{"formula": "ZnTaNO2", "sg": "I4/mcm", "xc": "LDA", "computed band gap [eV]": 0.0}
{"formula": "barium tin sulfide BaSnS3", "sg": "C2/m", "xc": "HSE12+SOC", "computed band gap [eV]": 3.2}
{"formula": "Pd-Au-Cu compound Pd2AuCu3", "sg": "P4/mmm", "case": "(110) surface, thickness t = 6.4 Å", "xc": "HSE06", "computed band gap [eV]": 0.0}
{"formula": "Sr2Au2Bi", "sg": "P4/mbm", "xc": "r2SCAN", "computed band gap [eV]": 0.0}
{"formula": "Ti2ZrS3Se3", "sg": "R3", "xc": "HSE06+D3", "computed band gap [eV]": 0.6}
{"formula": "Ru-Ir compound RuIr8", "case": "(110) surface slab, ~12 Å slab cut parallel to {100} of the cubic parent structure, with Au occupying the outermost Ir sites", "xc": "HISS", "computed band gap [eV]": 0.0}
{"formula": "CaPd4In2", "sg": "I4/mcm", "xc": "HSE06", "computed band gap [eV]": 0.0}
{"formula": "scandium molybdenum oxide ScMoO2", "sg": "R-3m", "xc": "PBEsol", "computed band gap [eV]": 0.0}
{"formula": "niobium cobalt gallium antimonide Nb2Co2GaSb", "sg": "I-42d", "xc": "HSE06", "computed band gap [eV]": 1.3}
{"formula": "ordered W0.5Mo0.5", "case": "(111) surface slab, thickness ~7 Å, Ta replacing the outermost W atoms", "xc": "HISS", "computed band gap [eV]": 0.0}
{"formula": "yttrium cobalt silicide YCo2Si2", "sg": "I4/mmm", "case": "(100) surface, thickness t = 9.6 Å", "xc": "HISS", "computed band gap [eV]": 0.0}
{"formula": "Fe-Co-Pt-Ni compound Fe6CoPt2Ni", "sg": "P4mm", "case": "(110) surface, thickness t = 7.7 Å", "xc": "HSE06", "computed band gap [eV]": 0.0}
{"formula": "Ni-Zn-Al compound Ni4ZnAl", "sg": "C2/m", "case": "(100) surface, thickness t = 3.8 Å", "xc": "HSE06", "computed band gap [eV]": 0.0}
{"formula": "Au2HgSiSTe3", "sg": "Cm", "xc": "HSE06", "computed band gap [eV]": 0.8}
{"formula": "ZrClBr2", "sg": "Cmcm", "xc": "r2SCAN+D3(BJ)", "remark": "doubtful: the cell's symmetry or starting geometry may have kept it from a lower structure", "computed band gap [eV]": 0.0}
{"formula": "IrSiTe(001) slab", "sg": "P21/c", "case": "thickness t = 11.6 Å", "xc": "HSE06", "computed band gap [eV]": 0.0}
{"formula": "Zr-Ta-V-Nb compound Zr2TaVNb12", "sg": "Imm2", "xc": "r2SCAN+SOC", "computed band gap [eV]": 0.0}
{"formula": "Cu2HgSiS2Se2(110) slab", "sg": "Fmm2", "case": "thickness t = 13.9 Å", "xc": "rMS-RPBEl", "computed band gap [eV]": 0.1}
{"formula": "Mg2CuInS4", "sg": "I-42m", "case": "(100) surface, 14.0 Å film", "xc": "HSEsol", "computed band gap [eV]": 2.2}
{"formula": "AuCoS2", "sg": "R-3m", "xc": "HSE06", "computed band gap [eV]": 1.2}
{"formula": "VMoS2Te2", "sg": "Cm", "xc": "HSE06+D3(BJ)", "computed band gap [eV]": 0.0}
{"formula": "vanadium niobium oxide VNbO4", "sg": "Cmm2", "case": "(100) surface, thickness t = 9.9 Å", "xc": "BEEF-vdW", "computed band gap [eV]": 0.0}
{"formula": "Ir-Pt-Al compound Ir2PtAl3", "sg": "P4/mmm", "xc": "HSE06", "computed band gap [eV]": 0.0}
{"formula": "Pd-Au-Ag compound PdAu4Ag3", "case": "(100) surface slab, ~10 Å thick ({110} of the parent tetragonal lattice), outermost Ag replaced by Cu", "xc": "r2SCAN", "computed band gap [eV]": 0.0}